Simulation summary

[HSE06 hybrid DFT] SnWO4 (tin tungstate) (#9): calculated E_g (direct) = 1.73 eV; vs experiment: SnWO4 (β (cubic), P213): band gap = 2.7 eV (direct, approximate)